Simulation summary

Calculations on SiH2I2 on Ge(100)-(2×1) with each dimer atom capped by a single Cl (molecularly adsorbed at 0.78 per nm²) with rev-vdW-DF2//r2SCAN+rVV10 (remark: not checked against measurements; at best metastable, as a reacted form is lower in r2SCAN+rVV10) yield an Ead (negative values indicate attraction to the surface) of -0.29 eV.

With RPBE-D3//r2SCAN+rVV10, we obtain for NH3 on C(100)-(2×1):H with one H per dimer carbon (molecularly adsorbed at 0.99 per nm²) (remark: not checked against measurements) an Ead (negative values indicate attraction to the surface) of -0.15 eV.

Calculations on AlHMe2 adsorbed on bare TiN(100) (coverage 0.86 per nm², intact) with rev-vdW-DF2 (remark: the same calculation in r2SCAN+rVV10 missed its lab check; counts from the monomer, though the vapour can be largely dimers) yield an Ead (negative values indicate attraction to the surface) of -2.23 eV.

With rev-vdW-DF2, we obtain for Si-terminated hexagonal MoSi2(10-11) with adsorbed C2H2 (remark: this method missed its lab check) an adsorption energy, with more negative values meaning stronger binding of -2.75 eV and a ΔEf [CH4(g)/H2(g) reference] of 1.76 eV.